DFT results

a-In-Ga-O (cation ratio In:Ga = 2:1), O atom (bonded to 1 In and 2 Ga; 3.86 Å from the defect) at an O vacancy holding two H (charge +2; as one H on metal and a hydroxyl; the missing O was bonded to 1 In and 2 Ga; nearest metals Ga at 1.8 Å, Ga at 2.0 Å, In at 2.6 Å, In at 3.3 Å and In at 3.3 Å) by r2SCAN (remark: such values missed their lab check; a learned potential made the glass; includes a lasting rearrangement of the glass) -> quadrupole coupling C_Q of ¹⁷O 5.69 MHz, field-gradient asymmetry η 0.48
a-In-Zn-O (cation ratio In:Zn = 5:1), O atom (bonded to 3 In and 1 Zn; 3.21 Å from the defect) at interstitial H (charge +1; as a hydroxyl; nearest metals Zn at 2.5 Å, In at 2.6 Å, In at 2.6 Å, In at 3.0 Å and Zn at 3.2 Å) by HSE06 on r²SCAN geometries (remark: such values missed their lab check; a learned potential made the glass) -> quadrupole coupling C_Q of ¹⁷O 2.39 MHz
a-InGaZnO (In:Ga:Zn = 1:4:1), O atom (bonded to 1 In and 2 Ga; 2.74 Å from the defect) at interstitial H (charge -1; as H on metal; nearest metals Zn at 1.7 Å, In at 1.8 Å, Ga at 2.8 Å, Ga at 2.9 Å and Ga at 3.4 Å) by r2SCAN (remark: such values missed their lab check; a learned potential made the glass; usually not the lowest form at this charge) -> quadrupole coupling C_Q of ¹⁷O 5.03 MHz, field-gradient asymmetry η 0.35
a-InGaZnO (In:Ga:Zn = 3:1:2), O atom (bonded to 4 In; 3.81 Å from the defect) at an O vacancy (charge +2; the missing O was bonded to 1 In, 2 Ga and 1 Zn; nearest metals Zn at 2.2 Å, Ga at 2.3 Å, Ga at 2.4 Å, In at 2.5 Å and Zn at 3.4 Å) by HSE06 on r²SCAN geometries (remark: such values missed their lab check; a learned potential made the glass) -> quadrupole coupling C_Q of ¹⁷O -2.31 MHz
a-Ga-Zn-O (cation ratio Ga:Zn = 5:1), O atom (bonded to 2 Ga; 2.83 Å from the defect) at interstitial H (charge -1; as H on metal; nearest metals Ga at 1.5 Å, Ga at 2.7 Å, Ga at 2.8 Å, Ga at 3.2 Å and Zn at 3.4 Å) by LAK on r²SCAN geometries (remark: such values missed their lab check; a learned potential made the glass; usually not the lowest form at this charge) -> quadrupole coupling C_Q of ¹⁷O 4.87 MHz
a-In-Ga-O (cation ratio In:Ga = 1:5), O atom (neighbours Ga at 1.95 Å (which has 4 O), Ga at 1.98 Å (5 O), Ga at 2.01 Å (5 O), Ga at 2.27 Å (5 O); 3.87 Å from the defect) at an O vacancy (charge +2; the missing O was bonded to 1 In and 2 Ga; nearest metals Ga at 2.4 Å, Ga at 2.6 Å, In at 2.6 Å, In at 3.0 Å and Ga at 3.1 Å) by HSE06 on r²SCAN geometries (remark: such values missed their lab check; a learned potential made the glass; includes a lasting rearrangement of the glass) -> quadrupole coupling C_Q of ¹⁷O 3.72 MHz, field-gradient asymmetry η 0.44
amorphous In-Zn oxide (In:Zn = 1:5), O atom (bonded to 2 In and 2 Zn; 3.24 Å from the defect) at an O vacancy (charge +2; the missing O was bonded to 1 In and 3 Zn; nearest metals Zn at 2.0 Å, Zn at 2.2 Å, Zn at 2.5 Å, In at 2.6 Å and In at 3.3 Å) by LAK on r²SCAN geometries (remark: such values missed their lab check; a learned potential made the glass) -> quadrupole coupling C_Q of ¹⁷O -2.10 MHz
a-InGaZnO (In:Ga:Zn = 1:2:1), O atom (bonded to 1 In and 2 Ga at 1.82 to 2.14 Å), defect-free, melt-quenched sample 8 by r²SCAN with semicore states (remark: such values missed their lab check; a learned potential made the glass) -> quadrupole coupling C_Q of ¹⁷O 4.54 MHz
a-Ga-Zn-O (cation ratio Ga:Zn = 2:1), O atom (bonded to 2 Ga and 1 Zn; 1.97 Å from the defect) at interstitial H (charge +1; as a hydroxyl; nearest metals Ga at 2.4 Å, Zn at 2.4 Å, Ga at 2.6 Å, Ga at 3.1 Å and Ga at 3.3 Å) by LAK on r²SCAN geometries (remark: such values missed their lab check; a learned potential made the glass) -> quadrupole coupling C_Q of ¹⁷O -4.46 MHz
a-In-Ga-O (cation ratio In:Ga = 1:2), O atom (bonded to 2 Ga at 1.77 to 1.78 Å), defect-free, melt-quenched sample 8 by LAK on r²SCAN geometries (remark: such values missed their lab check; a learned potential made the glass; the sign means little, as η is near 1) -> quadrupole coupling C_Q of ¹⁷O -4.75 MHz
a-Ga-Zn-O (cation ratio Ga:Zn = 1:1), O atom (bonded to 2 Ga and 1 Zn at 1.83 to 2.03 Å) (the lower in coupling of 2 such), defect-free, melt-quenched sample 6 by r²SCAN with semicore states (remark: such values missed their lab check; a learned potential made the glass; the sign means little, as η is near 1) -> quadrupole coupling C_Q of ¹⁷O 4.58 MHz
a-Ga-Zn-O (cation ratio Ga:Zn = 1:2), O atom (bonded to 1 Ga and 3 Zn; 3.74 Å from the defect) at an O vacancy (charge +2; the missing O was bonded to 4 Zn; nearest metals Zn at 1.9 Å, Zn at 2.1 Å, Zn at 2.4 Å, Zn at 3.0 Å and Zn at 3.3 Å) by r2SCAN (remark: such values missed their lab check; a learned potential made the glass) -> quadrupole coupling C_Q of ¹⁷O 3.41 MHz, field-gradient asymmetry η 0.58
a-In-Zn-O (cation ratio In:Zn = 1:1), O atom (bonded to 2 In and 2 Zn; 3.86 Å from the defect) at an O vacancy holding two H (charge 0; as two H on metals; the missing O was bonded to 3 In and 1 Zn; nearest metals Zn at 1.9 Å, In at 2.1 Å, In at 2.2 Å, In at 2.8 Å and In at 3.0 Å) by r2SCAN (remark: such values missed their lab check; a learned potential made the glass) -> quadrupole coupling C_Q of ¹⁷O 4.75 MHz, field-gradient asymmetry η 0.35
a-InGaZnO (In:Ga:Zn = 3:2:1), O atom (bonded to 1 In, 1 Ga and 2 Zn; 3.21 Å from the defect) at interstitial H (charge -1; as a hydroxyl; nearest metals Zn at 2.4 Å, Zn at 2.6 Å, Ga at 2.7 Å, In at 2.7 Å and In at 3.0 Å) by r2SCAN (remark: such values missed their lab check; a learned potential made the glass; metals trap two of the electrons, and in HSE06 such forms are almost never as stable as charge +1; includes a lasting rearrangement of the glass) -> quadrupole coupling C_Q of ¹⁷O -4.14 MHz, field-gradient asymmetry η 0.51
a-In-Ga-O (cation ratio In:Ga = 1:1), O atom (bonded to 2 In and 2 Ga; 3.87 Å from the defect) at interstitial H (charge +1; as a hydroxyl; nearest metals Ga at 2.4 Å, Ga at 2.4 Å, In at 2.8 Å, In at 2.9 Å and Ga at 3.0 Å) by HSE06 on r²SCAN geometries (remark: such values missed their lab check; a learned potential made the glass; includes a lasting rearrangement of the glass) -> quadrupole coupling C_Q of ¹⁷O -2.04 MHz
amorphous In-Ga-Zn oxide (In:Ga:Zn = 5:1:3), O atom (bonded to 4 In; 3.85 Å from the defect) at interstitial H (charge +1; as a hydroxyl; nearest metals In at 2.5 Å, In at 2.6 Å, Zn at 2.6 Å, In at 2.7 Å and Zn at 2.7 Å) by LAK on r²SCAN geometries (remark: such values missed their lab check; a learned potential made the glass) -> quadrupole coupling C_Q of ¹⁷O 1.79 MHz
a-Ga-Zn-O (cation ratio Ga:Zn = 1:5), O atom (bonded to 1 Ga and 2 Zn; 2.85 Å from the defect) at interstitial H (charge -1; as H on metal; nearest metals Zn at 1.6 Å, Zn at 1.7 Å, Zn at 2.8 Å, Zn at 3.1 Å and Zn at 3.2 Å) by HSE06 on r²SCAN geometries (remark: such values missed their lab check; a learned potential made the glass; usually not the lowest form at this charge; includes a lasting rearrangement of the glass) -> quadrupole coupling C_Q of ¹⁷O 3.73 MHz
a-In-Zn-O (cation ratio In:Zn = 1:2), O atom (bonded to 2 In and 2 Zn; 2.59 Å from the defect) at interstitial H (charge -1; as H on metal; nearest metals Zn at 1.6 Å, In at 2.2 Å, Zn at 2.4 Å, Zn at 3.1 Å and In at 3.3 Å) by LAK on r²SCAN geometries (remark: such values missed their lab check; a learned potential made the glass; usually not the lowest form at this charge) -> quadrupole coupling C_Q of ¹⁷O 3.21 MHz
glassy Ga₂O₃, O atom (bonded to 3 Ga at 1.84 to 1.89 Å) (the highest in coupling of 4 such), defect-free, melt-quenched sample 5 by LAK on r²SCAN geometries (remark: such values missed their lab check; a learned potential made the glass) -> quadrupole coupling C_Q of ¹⁷O 5.63 MHz
glassy In₂O₃, O atom (bonded to 4 In; 3.30 Å from the defect) at an O vacancy holding one H (charge +1; as H on metal; the missing O was bonded to 4 In; nearest metals In at 2.0 Å, In at 2.4 Å, In at 2.5 Å, In at 2.6 Å and In at 3.4 Å) by HSE06 on r²SCAN geometries (remark: such values missed their lab check; a learned potential made the glass) -> quadrupole coupling C_Q of ¹⁷O -1.49 MHz
a-InGaZnO (In:Ga:Zn = 2:3:1), O atom (bonded to 1 In and 2 Ga; 3.61 Å from the defect) at interstitial H (charge -1; as a hydroxyl; nearest metals Ga at 2.5 Å, In at 2.6 Å, In at 2.7 Å, In at 3.0 Å and In at 3.2 Å) by LAK on r²SCAN geometries (remark: such values missed their lab check; a learned potential made the glass; it may ionize in a larger cell; metals trap two of the electrons, and in HSE06 such forms are almost never as stable as charge +1) -> quadrupole coupling C_Q of ¹⁷O 5.38 MHz
a-InGaZnO (In:Ga:Zn = 1:3:2), O atom (bonded to 2 Ga and 1 Zn; 2.83 Å from the defect) at an O vacancy holding two H (charge +2; as one H on metal and a hydroxyl; the missing O was bonded to 1 Ga and 3 Zn; nearest metals Zn at 1.8 Å, Zn at 1.9 Å, Ga at 2.2 Å, Zn at 2.9 Å and Ga at 3.3 Å) by HSE06 on r²SCAN geometries (remark: such values missed their lab check; a learned potential made the glass) -> quadrupole coupling C_Q of ¹⁷O 5.88 MHz
a-In-Zn-O (cation ratio In:Zn = 1:3), O atom (bonded to 4 Zn; to 1 In and 3 Zn without the defect; 3.24 Å from the defect) at an O vacancy (charge +2; the missing O was bonded to 3 In and 1 Zn; nearest metals In at 2.0 Å, Zn at 2.3 Å, In at 2.4 Å, In at 2.7 Å and In at 3.5 Å) by HSE06 on r²SCAN geometries (remark: such values missed their lab check; a learned potential made the glass; includes a lasting rearrangement of the glass) -> quadrupole coupling C_Q of ¹⁷O 4.52 MHz
glassy InGaZnO₄, O atom (bonded to 2 In and 1 Ga; 2.80 Å from the defect) at interstitial H (charge -1; as H on metal; nearest metals Zn at 1.6 Å, In at 1.9 Å, Zn at 2.5 Å, Ga at 3.5 Å and Ga at 3.5 Å) by HSE06 on r²SCAN geometries (remark: such values missed their lab check; a learned potential made the glass; usually not the lowest form at this charge) -> quadrupole coupling C_Q of ¹⁷O 6.37 MHz
a-InGaZnO (In:Ga:Zn = 10:1:1), O atom (bonded to 2 In and 1 Ga; to 3 In and 1 Ga without the defect; 3.10 Å from the defect) at interstitial H (charge -1; as H on metal; nearest metals In at 1.8 Å, In at 2.8 Å, Zn at 2.9 Å, Ga at 3.2 Å and In at 3.2 Å) by LAK on r²SCAN geometries (remark: such values missed their lab check; a learned potential made the glass; usually not the lowest form at this charge; includes a lasting rearrangement of the glass) -> quadrupole coupling C_Q of ¹⁷O 3.59 MHz
amorphous In-Ga-Zn oxide (In:Ga:Zn = 5:1:6), O atom (bonded to 1 In, 1 Ga and 1 Zn; 3.69 Å from the defect) at interstitial H (charge -1; as H on metal; nearest metals Zn at 1.6 Å, Zn at 1.7 Å, In at 3.1 Å, In at 3.4 Å and Zn at 3.4 Å) by HSE06 on r²SCAN geometries (remark: such values missed their lab check; a learned potential made the glass; usually not the lowest form at this charge; includes a lasting rearrangement of the glass) -> quadrupole coupling C_Q of ¹⁷O 4.52 MHz
a-InGaZnO (In:Ga:Zn = 3:1:1), O atom (bonded to 4 In at 2.12 to 2.36 Å), defect-free, melt-quenched sample 5 by LAK on r²SCAN geometries (remark: such values missed their lab check; a learned potential made the glass) -> quadrupole coupling C_Q of ¹⁷O 3.07 MHz
a-InGaZnO (In:Ga:Zn = 1:1:4), O atom (bonded to 1 Ga and 3 Zn; 2.85 Å from the defect) at an O vacancy with one H 3.4 Å away (charge -1; as H on metal; the missing O was bonded to 1 Ga and 2 Zn; the metals nearest to the vacant site are Zn at 1.6 Å, Zn at 1.7 Å, Zn at 2.1 Å, Zn at 2.2 Å and Zn at 3.3 Å) by LAK on r²SCAN geometries (remark: such values missed their lab check; a learned potential made the glass; it may ionize in a larger cell; metals trap two of the electrons, and in HSE06 such forms are almost never as stable as charge +1; includes a lasting rearrangement of the glass) -> quadrupole coupling C_Q of ¹⁷O 2.28 MHz
amorphous In-Ga-Zn oxide (In:Ga:Zn = 2:1:1), O atom (bonded to 1 In, 2 Ga and 1 Zn; 3.50 Å from the defect) at interstitial H (charge -1; as a hydroxyl; nearest metals In at 2.4 Å, Ga at 2.5 Å, In at 2.8 Å, In at 2.8 Å and In at 3.2 Å) by r2SCAN (remark: such values missed their lab check; a learned potential made the glass; it may ionize in a larger cell; metals trap two of the electrons, and in HSE06 such forms are almost never as stable as charge +1; includes a lasting rearrangement of the glass) -> quadrupole coupling C_Q of ¹⁷O 2.31 MHz, field-gradient asymmetry η 0.73
a-In-Zn-O (cation ratio In:Zn = 2:1), O atom (bonded to 4 In and 1 Zn; 3.38 Å from the defect) at interstitial H (charge +1; as a hydroxyl; nearest metals Zn at 2.4 Å, Zn at 2.5 Å, In at 2.6 Å, Zn at 2.6 Å and Zn at 3.0 Å) by HSE06 on r²SCAN geometries (remark: such values missed their lab check; a learned potential made the glass; the sign means little, as η is near 1) -> quadrupole coupling C_Q of ¹⁷O -1.14 MHz
a-InGaZnO (In:Ga:Zn = 1:3:6), O atom (bonded to 1 Ga and 2 Zn; 2.71 Å from the defect) at an O vacancy holding two H (charge 0; as two H on metals; the missing O was bonded to 2 Ga and 1 Zn; nearest metals Ga at 1.8 Å, Ga at 1.9 Å, Zn at 2.5 Å, Ga at 2.6 Å and Zn at 3.2 Å) by r2SCAN (remark: such values missed their lab check; a learned potential made the glass) -> quadrupole coupling C_Q of ¹⁷O 3.71 MHz, field-gradient asymmetry η 0.34